Simulation summary

ZrSeHI, two-dimensional structure, two monolayers stacked with a 180° twist, selenium above iodine / HSE06+D3 (remark: doubtful) / electron affinity: 2.3 eV
NbS$_{2}$H, two-dimensional structure, parallel bilayer, S-on-S stacking / r²SCAN+D3(BJ) / electron affinity: 4.4 eV
Bi$_{2}$Pb$_{2}$S$_{5}$, two-dimensional structure, bilayer, 180° twist, S above subsurface S / DFT (LDA) / electron affinity: 5.5 eV
SiS$_{2}$, two-dimensional structure, parallel bilayer, S-on-S stacking / MS1 / electron affinity: 4.7 eV
GaSe, sheet, two layers, parallel, Se over Se / rev-vdW-DF2 / electron affinity: 4.4 eV
LaFI$_{2}$, two-dimensional structure, bilayer, parallel stacking, I over La / DFT (r2SCAN) / electron affinity: 3.7 eV
PbAt$_{2}$, two-dimensional structure, bilayer, parallel stacking, At above subsurface At / rev-vdW-DF2 / electron affinity: 4.2 eV
Ga$_{2}$Mg$_{2}$S$_{5}$, two-dimensional structure, parallel bilayer, S-on-S stacking / r²SCAN+D4 / electron affinity: 3.9 eV
CrSCl, two-dimensional structure / r²SCAN+rVV10 (remark: doubtful) / electron affinity: 4.9 eV
MgCaSbI, two-dimensional structure, bilayer, parallel stacking, I over Sb / HSEsol / electron affinity: 3.6 eV
GaAlSeS, sheet, two layers, parallel, Se over Se / r²SCAN-L (remark: doubtful) / electron affinity: 3.3 eV
ZnPbSeTe, two-dimensional structure, bilayer, parallel stacking, Se over Zn / HSE06+D3 (remark: doubtful) / electron affinity: 4.2 eV